Calculations on the reaction O-AlMeCl* + H → O-AlCl* + CH4 (ligand's removal by a hydrogen atom; following O-H* + AlMe2Cl → O-AlMeCl* + CH4; the grafted Al is bonded to one O and one OH of the surface) on (101)-oriented alpha-cristobalite SiO2 with a silanol number of 4.9 OH/nm2 (all single silanols) (periodic cell with a 1.63 nm² cross section) with transition-state theory on r2SCAN+rVV10 (remark: not checked against measurements) yield a log10 of the gas-surface reaction rate per available site (s⁻¹) at a reactant partial pressure of 1 Torr and 100 °C of -6.3, a log10 of the gas-surface reaction rate per available site (s⁻¹) at a reactant partial pressure of 1 Torr and 200 °C of -3.9, a log10 of the gas-surface reaction rate per available site (s⁻¹) at a reactant partial pressure of 1 Torr and 300 °C of -2.3 and a log10 of the gas-surface reaction rate per available site (s⁻¹) at a reactant partial pressure of 1 Torr and 400 °C of -1.2.